SCAN+rVV10 predicts that In2Ga4P3Bi3 (P3m1, No. 156) has a N(E) within ~0.4 eV of E_F of 0.139 states/eV per atom. SOGGA predicts that intermetallic TiTa (Imma, No. 74) has a N(E) within ~0.2 eV of E_F of 1.848 states/eV per atom and a Fermi-surface average of v_F of 2.960 10⁵ m/s.